Computed values

Within RPBE on rescaled rev-vdW-DF2 geometries, carbon incorporated at one Al lattice site 2.9 Å beneath the NiAl(100) surface (Al-terminated) (remark: the same calculation in rev-vdW-DF2 missed its lab check on pure metals; metastable, as a structure with a displaced host atom lies lower; reference state: a host atom moved far off its site; reference state: metastable, as a structure with a displaced host atom lies lower) is found to have an E<sub>segr</sub> from a like site at 5.7 Å depth to this site (negative if exothermic) of -0.36 eV. Within rev-vdW-DF2, TiN(100) with one N at 2.1 Å depth replaced by Al (remark: this method missed its lab check on pure metals; metastable, as a structure with a displaced host atom lies over 1 eV lower; reference state: run without spin, though it may be magnetic) is found to have an E<sub>segr</sub> from a like site at 4.3 Å depth to this site (negative if exothermic) of -0.44 eV. Sb replacing Os at the I<sub>2</sub> fault, (0001) plane, in Os in P6<sub>3</sub>/mmc, No. 194 was studied in RPBE on r2SCAN geometries (remark: not checked against measurements; the reference site may not be converged), where its E<sub>seg</sub> at the site nearest the fault plane, negative for binding equals -0.955 eV. Within PBEsol on r2SCAN geometries, magnesium replacing zinc at the intrinsic stacking fault on the (111) plane in SZn in F-43m, No. 216 (in the q = 0 charge state) (remark: not checked against measurements) is found to have an E<sub>seg</sub> at the site nearest the fault plane, negative for binding of -0.026 eV. Ga substituting for Zr at the cation-centred (111) coherent twin boundary in NZr in Fm-3m, No. 225 was studied in r2SCAN (remark: not checked against measurements), where its E<sub>seg</sub> at the site nearest the fault plane, negative for binding equals 0.942 eV, its E<sub>seg</sub> at the most stable site near the fault, negative for binding equals -0.094 eV and its change in fault energy per 1% of sites, estimated for a dilute random solid solution equals 10.9 mJ/m². Within RPBE on r2SCAN geometries, Se solute atom at an Nb lattice site, coherent TB on (112), in Nb in Im-3m, No. 229 (with an in-plane translation away from the ideal structure) (remark: not checked against measurements; the reference site may not be converged) is found to have an E<sub>seg</sub> at the site nearest the fault plane, negative for binding of -0.169 eV and an E<sub>seg</sub> at the most stable site near the fault, negative for binding of -0.234 eV. a single nickel solute atom on a substitutional site 3.0 Å below the (100) surface of molybdenum was studied in RPBE on rescaled rev-vdW-DF2 geometries (remark: the same calculation in rev-vdW-DF2 missed its lab check on pure metals; reference state: run without spin, though it may be magnetic), where its E<sub>segr</sub> from a like site at 4.6 Å depth to this site (negative if exothermic) equals 0.00 eV. Within r2SCAN, Ga replacing Ti at the I<sub>2</sub> fault, (0001) plane, in Ti in P6<sub>3</sub>/mmc, No. 194 (remark: not checked against measurements; this method probably overstates the magnetism) is found to have an E<sub>seg</sub> at the site nearest the fault plane, negative for binding of -0.264 eV. Within RPBE on r2SCAN geometries, Pt replacing Zr at the I<sub>2</sub> fault, (0001) plane, in Zr in P6<sub>3</sub>/mmc, No. 194 (remark: not checked against measurements) is found to have an E<sub>seg</sub> at the site nearest the fault plane, negative for binding of -0.005 eV and an E<sub>seg</sub> at the most stable site near the fault, negative for binding of -0.181 eV. Within r2SCAN, Cl on N's site at the coherent twin boundary through the cations on (111) in HfN in Fm-3m (remark: not checked against measurements; the reference site may not be converged) is found to have an E<sub>seg</sub> at the site nearest the fault plane, negative for binding of -0.171 eV and a change in fault energy per 1% of sites, estimated for a dilute random solid solution of 6.1 mJ/m². Within PBEsol on rescaled r2SCAN geometries (VASP), Li interstitial at the (111) intrinsic stacking fault in InSb in F-43m, No. 216 (in the q = +1 charge state) (remark: not checked against measurements; uncertain by about 0.005 eV from the potential step across the fault) is found to have a minimum segregation energy over sites in the planar fault, for the side of the polar fault on which the defect has the lower energy, negative if bound to the fault of 0.057 eV and a dopant segregation energy at the most favorable site near the fault, taken from the side of the polar fault with the lower dopant energy, negative values meaning segregation is favored of -0.006 eV. H occupying an interstitial site at a (6,2) double Shockley fault lying in the (0001) plane of CSi in P6<sub>3</sub>mc, No. 186 (4H, Zhdanov sequence towards the Si face, q = +1) was studied in r2SCAN (VASP) (remark: not checked against measurements; a relaxation didn't converge; the roomier sites of the hexagonal layers at the fault's edges weren't tried; uncertain by about 0.01 eV from the potential step across the fault), where its E<sub>seg</sub> to the most favorable site near the polar fault's center, referenced to the side where the guest is lower in energy (negative = binding) equals 0.003 eV. the Rh_Si defect 0.6 Å beneath the Ni-terminated (100) surface of δ-Ni<sub>2</sub>Si (axes chosen so that b < a < c) was studied in r2SCAN+rVV10 on rescaled rev-vdW-DF2 geometries (remark: the same calculation in rev-vdW-DF2 missed its lab check on pure metals), where its E<sub>segr</sub> from a like site at 3.5 Å depth to this site (negative if exothermic) equals -0.19 eV. As in place of one Zr atom 4.3 Å below the Si-terminated ZrSi2(021) surface (axes c < a < b) was studied in BEEF-vdW on rescaled rev-vdW-DF2 geometries (remark: the same calculation in rev-vdW-DF2 missed its lab check on pure metals; reference state: metastable, as a structure with a displaced host atom lies lower), where its E<sub>segr</sub> from a like site at 4.6 Å depth to this site (negative if exothermic) equals 0.20 eV. Within BEEF-vdW on rescaled rev-vdW-DF2 geometries, Br_Mo in MoSi<sub>2</sub>(10-11) (hexagonal, Si termination, site depth 1.7 Å) (Br displaced from the lattice site after relaxation) (remark: the same calculation in rev-vdW-DF2 missed its lab check on pure metals; a host atom moved far off its site; metastable, as a structure with a displaced host atom lies lower; reference state: a host atom moved far off its site) is found to have an E<sub>segr</sub> from a like site at 4.6 Å depth to this site (negative if exothermic) of -4.66 eV. a single Hf_N substitution 0.8 Å below the N-terminated (10-11) surface of ε-TaN (Hf displaced from the lattice site after relaxation) was studied in rev-vdW-DF2 (remark: this method missed its lab check on pure metals; reference state: metastable, as a structure with a displaced host atom lies over 1 eV lower), where its E<sub>segr</sub> from a like site at 4.8 Å depth to this site (negative if exothermic) equals -8.57 eV.